Computed values

tetragonal Al2NiRu in P4/mmm, +2% biaxial strain in the (110) plane, other dimensions held by RPBE → density of states within about 0.2 eV of the Fermi level 0.372 states/eV per atom, mean Fermi velocity 5.022 10⁵ m/s, energy relative to the unstrained cell 12.75 meV/atom, mean in-plane stress, positive in tension 7.377 GPa
orthorhombic WRuO5 in Amm2, +2.25% biaxial strain in the (010) plane by PBEsol → density of states within about 0.2 eV of the Fermi level 0.304 states/eV per atom, energy relative to the unstrained cell 19.74 meV/atom, mean in-plane stress, positive in tension 10.82 GPa
tetragonal Ni3Co3RuFe in P-4m2, -2% uniaxial strain along [100] by PBE → density of states within about 0.2 eV of the Fermi level 1.208 states/eV per atom, spin polarisation near the Fermi level -18.27 %, largest spin moment on one atom 2.738 μB, energy relative to the unstrained cell 2.260 meV/atom, uniaxial stress, positive in tension -2.782 GPa
tetragonal CoRu7 in P4/mmm, +0.8% uniaxial strain along [001] by PBE → density of states within about 0.2 eV of the Fermi level 1.118 states/eV per atom
tetragonal AgNb in P4/nmm, -0.5% biaxial strain in the (001) plane by PBEsol → density of states within about 0.2 eV of the Fermi level 0.815 states/eV per atom, mean Fermi velocity 3.942 10⁵ m/s, energy relative to the unstrained cell 0.580 meV/atom, mean in-plane stress, positive in tension -1.208 GPa
tetragonal Sb2S2Te in I4/mmm, on the lattice of In2S2Te by PBE (remark: doubtful) → density of states within about 0.2 eV of the Fermi level 0.219 states/eV per atom
Sr2NbSnO6 in P4/mmm, at 4 GPa by rev-vdW-DF2 → density of states within about 0.2 eV of the Fermi level 0.372 states/eV per atom
B2 cobalt monoaluminide in Pm-3m by r2SCAN+rVV10 → density of states within about 0.2 eV of the Fermi level 0.355 states/eV per atom, mean Fermi velocity 3.299 10⁵ m/s
trigonal MoNbN2 in P3m1, +0.75% shear strain between [1-100] and [0001] by r2SCAN → density of states within about 0.2 eV of the Fermi level 0.311 states/eV per atom, energy relative to the unstrained cell 0.435 meV/atom, shear stress 1.776 GPa
TiTaO4 in P-4m2, at 8 GPa by r2SCAN → density of states within about 0.2 eV of the Fermi level 0.431 states/eV per atom, spin polarisation near the Fermi level 79.56 %, largest spin moment on one atom 0.610 μB
hexagonal ZrSeTe in P-6m2, +2% uniaxial strain along [11-20] by WC (remark: doubtful) → density of states within about 0.2 eV of the Fermi level 0.401 states/eV per atom
hexagonal ReSeTe in P-6m2 by PBE → density of states within about 0.2 eV of the Fermi level 0.849 states/eV per atom, spin polarisation near the Fermi level 16.27 %, largest spin moment on one atom 0.567 μB
tetragonal VLi2Se2 in P-4m2 by r2SCAN → density of states within about 0.2 eV of the Fermi level 0.283 states/eV per atom, spin polarisation near the Fermi level 99.99 %, largest spin moment on one atom 2.490 μB
orthorhombic AlW2N3 in Immm, at 16 GPa by PBE → density of states within about 0.2 eV of the Fermi level 0.245 states/eV per atom
tetragonal IrCaO2S in P4/mmm by SCAN → density of states within about 0.2 eV of the Fermi level 0.742 states/eV per atom
B2 GaCo in Pm-3m by vdW-DF-cx → density of states within about 0.2 eV of the Fermi level 0.743 states/eV per atom, mean Fermi velocity 2.616 10⁵ m/s